r²SCAN + Boltzmann transport with electron-phonon scattering gives Cs (P63/mmc) a ρ_ph along the a axis at 295 K of 7.24 uOhm cm, a phonon-limited electrical resistivity along c at 295 K of 7.13 uOhm cm, a phonon-limited ρ (295 K, from direction-averaged σ) of 7.21 uOhm cm and an EMFP at 295 K (ρλ product / phonon-limited resistivity) of 44.2 nm.
DD-PBE0 on HSE06 geometries gives interstitial Ga in InGaZnO4 (P2/m) (Ga and Zn ordered in rows, charge +2, spin 1/2, about Cs symmetry, nucleus: Ga with 5 O at 1.86 to 2.03 Å, 4.85 Å from the atom with the most spin) (remark: this charge is never the stable one) a C_Q(⁶⁹Ga) of -20.1 MHz and a spin-up minus spin-down electron count in the atom's Voronoi cell of 0.004 electrons.
r²SCAN+rVV10 predicts that AlMe2Cl adsorbed on fluorinated bixbyite In2O3(111), with 3.4 bridging F per nm² (molecular adsorbate, areal density 0.56 nm⁻²) (remark: at best metastable, as a reacted form is lower in r2SCAN+rVV10) has a length of the shortest adsorbate-to-surface Cl-In bond of 2.58 Å, a length of the shortest adsorbate-to-surface Al-O bond of 1.84 Å, a largest Δr(Al–Cl) upon adsorption of 0.222 Å and a largest Δr(Al–C) upon adsorption of 0.012 Å.
B2GP-PLYP-D3(BJ)//ωB97X-D3(BJ) gives the gas-phase ion-pair process e⁻ + MoCl₃(NH₂) → MoCl₃⁺ + NH₂⁻ + e⁻ (remark: not checked against measurements) a thermochemical threshold E_th(0 K) of 11.36 eV.
r²SCAN predicts that Kᵢ in α-Al₂O₃ (R-3c) (in the lowest-energy configuration along its migration path) (remark: a rival form or path lies close; not checked against measurements) has a lowest eigenvalue of the elastic dipole tensor in charge state +1, with the Fermi level at the VBM (positive for lattice expansion) of 32.1 eV, a middle of the three eigenvalues of the elastic dipole P, charge state q = +1, Fermi level pinned at the VBM, P > 0 for expansion of 36.9 eV and an elastic dipole tensor, max. principal value (q = +1, E_F at VBM, > 0 for expansion) of 50.3 eV.
ωB97M-V/C-PCM//B3LYP-D4 gives aqueous Si-F bond hydrolysis in the halogen-etched Si model cluster SiH(SiH₃)₂-F (associative reaction in pure water with 3 more waters included explicitly) (remark: this method missed its lab check; the change with temperature is unreliable) a decadic logarithm of the Eyring–Polanyi rate per bond in s⁻¹ at 80 °C in neat water of -0.2 and a decadic logarithm of the Eyring–Polanyi rate per bond in s⁻¹ at 160 °C in neat water of 0.6.
LAK + Landauer transport predicts that boron at a Σ13 (510)[001] symmetrical tilt grain boundary in body-centered cubic molybdenum (interstitially segregated, 1.32 solute atoms per square nanometre) (remark: the same calculation in r2SCAN missed its lab check on pure metals' clean boundaries; may not be converged) has a segregation-induced change in GB specific resistance of -0.062 fΩ m², an area-specific resistance of 0.563 fΩ m², a 1 − T̄ (T̄ = mean electron transmission probability) of 40.2 % and an areal Landauer conductance of 0.7137 ×10¹⁵ S/m².
ωB97M-V//ωB97X-D3(BJ) gives the gas-phase insertion WO2Cl2 + SiH2 → WO2(SiH2Cl)Cl (remark: this method missed its lab check on transition metals' reaction enthalpies) a ΔH of reaction at 298 K of -194.1 kJ mol⁻¹, a Gibbs free energy change for the reaction at 100 °C and 1 bar of -141.0 kJ mol⁻¹, a Gibbs free energy change for the reaction at 200 °C and 1 bar of -125.8 kJ mol⁻¹, a Gibbs free energy change for the reaction at 300 °C and 1 bar of -110.6 kJ mol⁻¹ and a Gibbs free energy change for the reaction at 400 °C and 1 bar of -95.5 kJ mol⁻¹.
r²SCAN+rVV10 + harmonic transition-state theory on rescaled r²SCAN geometries and vibrations predicts that N migration by the interstitial mechanism in Ir (Fm-3m) (under 1 bar of N2, as if the solution stayed dilute and no compound formed) (remark: the same calculation in r2SCAN missed its lab check on diffusivities) has a common logarithm of the permeability coefficient in atoms per metre per second at 100 °C of -51.9, a common logarithm of the permeability coefficient in atoms per metre per second at 400 °C of -20.6 and a common logarithm of the permeability coefficient in atoms per metre per second at 800 °C of -6.1.
r²SCAN+rVV10 predicts that one K atom on a free-standing 1H-MoS₂ sheet missing one complete MoS_6 trigonal prism (remark: this method missed its lab check; the empty opening is metastable) has a binding energy at the most stable site, relative to the free atom (positive = bound) of 3.56 eV, an energy at the penetration transition state, referenced to the free atom of -1.94 eV, an adsorption energy at the most stable site relative to bulk K, negative if more stable than the bulk of -2.64 eV, a formation energy of the pass-through transition state, referenced to bulk K of -1.02 eV, an energy change from an adatom on the pristine sheet to the most stable site of -1.62 eV and a transition-state energy of through-layer migration, adatom on the pristine layer as reference of 0.00 eV.
PBEsol ΔSCF on HSE06 geometries gives a Si atom (bonded to 3 Si at 2.35 to 2.45 Å; 2.4 Å from the defect's centre; 3.3 Å into the Si from the interface) at a Si vacancy (charge -1; spin moment 1 μB; 1.8 Å into the Si from the interface) in a stack of Si4O5N2 on Si(001) (remark: atoms' shifts narrowly missed their lab check; one small model of the interface; the mean of any spin-split line; the frozen core made Si's shifts 12% too large in test molecules) a Si 2p core-level shift relative to the same atom in the defect-free structure of -1.13 eV.
r²SCAN+rVV10 predicts that the reaction [C2H3O2]* + WF6 → F* + [C2H3O2]WF5* at a full inhibitor layer of acetic acid (bound by AcOH → C2H3O2* + ½ H2; 5.6 per nm²) on bare TiN(100) (1.78 nm² cell) (remark: not checked against measurements; an unconfirmed saddle) has an energy of the transition state with respect to the separated reactants of -0.44 eV.
DD-PBE0 on r²SCAN+rVV10 geometries gives anatase TiO2 with 6 Hf for Ti in 8 formula units (one quasi-random cell, stress-free, space group C2/m) (remark: not checked against measurements) a computed energy gap of 4.92 eV.
LAK on r²SCAN geometries gives an O atom (bonded to 3 In and 1 Zn at 2.10 to 2.28 Å) (the higher in coupling of 2 such) in amorphous In-Zn oxide (In:Zn = 1:1) (defect-free, quenched sample 1) (remark: such values missed their lab check; a learned potential made the glass) a ¹⁷O C_Q of -2.00 MHz.
r²SCAN+rVV10 gives the reaction [C2H3O2]* + Ru(EtCp)2 → EtCp* + [C2H3O2]Ru(EtCp) (Ru(EtCp)2 = bis(ethylcyclopentadienyl)ruthenium) at a full inhibitor layer of acetic acid (bound by AcOH + OH* → C2H3O2* + H2O; 3.4 per nm²), less one molecule per cell, on amorphous WO3 with 4.1 OH per nm² (a model of tungsten's native oxide) (1.46 nm² cell) (remark: not checked against measurements; a higher saddle may lie on the way; an inhibitor lifts off the surface, over an unknown barrier; from a constrained structure, not a true saddle; may be too low, as electrons probably enter the slab's coarsely sampled conduction band; one patch of a glass that a learned potential made) an energy of the transition state with respect to the separated reactants of 1.38 eV.
HSE06-D3(BJ)//r²SCAN+rVV10 with a ωB97M-V cluster correction predicts that the etch step (*Si)2(*SiCl)GeCl + Cl2(g) → (*Si)2GeCl2 + *SiCl2 (Cl2 breaking the Ge-Si dimer bond; Ge in place of the reacting Si atom) on Si(100)-(2×1) passivated with one Cl per dimer atom (two per dimer) (in-plane supercell area: 1.18 nm2) (remark: not checked against measurements) has an adsorption energy of the reactant in the initial state, negative when bound of -0.19 eV and a reaction energy with the separated reactants as the zero of energy of -1.42 eV.
r²SCAN+rVV10 on rescaled rev-vdW-DF2 geometries predicts that Sn in place of one Rh atom 0.2 Å below the Al/Rh-terminated RhAl(110) surface (Sn relaxes off the site) (remark: the same calculation in rev-vdW-DF2 missed its lab check on pure metals) has an impurity formation energy E_form for Sn in place of Rh, relative to the elemental solids α-Sn and Rh of 1.29 eV and an energy of the impurity at this site relative to the same kind of site 4.3 Å deep (negative means more stable here) of -3.45 eV.
r²SCAN+rVV10//rev-vdW-DF2 gives the reaction MoBr4* + SiI3* → MoBr3* + SiBrI3* on Si-terminated tetragonal MoSi2(112) (remark: the same calculation in rev-vdW-DF2 missed its lab check; close to its periodic image, so may depend on the cell's size; the path may rise further; only an estimate, as no saddle converged) an E_a relative to separately adsorbed reactants of 1.77 eV.
LAK on r²SCAN geometries predicts that an O atom (bonded to 2 Ga and 1 Zn; 2.64 Å from the defect) at an O vacancy (charge +2; the missing O was bonded to 2 In and 1 Ga; nearest metals Ga at 2.0 Å, Ga at 2.4 Å, In at 2.4 Å, In at 3.0 Å and Ga at 3.0 Å) in a-In–Ga–Zn–O with cation ratio In:Ga:Zn = 1:3:2 (remark: such values missed their lab check; a learned potential made the glass; includes a lasting rearrangement of the glass) has a ¹⁷O C_Q of 4.06 MHz.
PBEsol ΔSCF on r²SCAN+rVV10 geometries gives a Si atom (in C3H9Si; bonded to 3 C, and to O of the surface) of the adsorbed product of the step O-H* + SiMe3Cl → O-SiMe3* + HCl on amorphous SiO₂ with 4.1 OH groups/nm² (at a coverage of 0.69/nm²) (remark: not checked against measurements; one small patch, and a learned potential made the glass; the surface is metastable, as it has a lower form; the product may have lower forms) a ΔE_B(Si 2p3/2) relative to Si bound to one Cl and 3 C in gaseous (CH3)3SiCl of -0.37 eV.
r²SCAN+rVV10 predicts that one Cr atom on free-standing monolayer 1T-PtSe2 with one Se vacancy in the upper face (remark: this method missed its lab check; a lower state that displaces an atom of the sheet isn't counted) has a binding energy at the most stable site, relative to the free atom (positive = bound) of 3.59 eV, an adsorption energy at the most stable site relative to bulk Cr, negative if more stable than the bulk of 0.15 eV and an energy change from an adatom on the pristine sheet to the most stable site of -1.91 eV.
r²SCAN on r²SCAN+rVV10 geometries gives a Cl atom (in Cl2Si; bonded to Si; one of 2 alike) of reacted SiHCl3 (split into Cl2Si (on Ru), H (on Ru) and Cl (on Al and Ru)) on pristine RuAl (110) facet (at a coverage of 1.00/nm²) (remark: other products may be lower) a ground-state Bader charge of Cl of -0.75 e, a Cl Bader charge (core-hole state, incl. hole charge) of -0.07 e and a change in adsorbate Bader electron population from the ground state to the core-hole state (overestimates electron transfer) of 0.75.
GGA-PBEsol predicts that wurtzite AlN co-doped with Mg (8.33% of cation sites) and Ge (8.33% of cation sites) (no applied stress, one SQS realization with cell contents Al₄₀Mg₄Ge₄N₄₈) has a clamped static relative permittivity perpendicular to the c axis of 8.54 and a static k value along c at fixed strain of 10.06.
r²SCAN + T-matrix and Boltzmann transport gives Rh_Ge in alpha-Ge ([defect] = 1×10²⁰ cm⁻³, q = -1, ignoring scattering from mobile carriers) (remark: this method missed its lab check on dopants that give free carriers; rough, as its electronic state depends on the k-points) a mean phonon relaxation rate due to defect scattering at 0.5 THz of 1.2 ns⁻¹, a mean phonon relaxation rate due to defect scattering at 1 THz of 300 ns⁻¹, a mean phonon relaxation rate due to defect scattering at 1.5 THz of 53 ns⁻¹, a mean phonon relaxation rate due to defect scattering at 2 THz of 55 ns⁻¹, a mean phonon relaxation rate due to defect scattering at 3 THz of 65 ns⁻¹ and a mean phonon relaxation rate due to defect scattering at 4 THz of 17 ns⁻¹.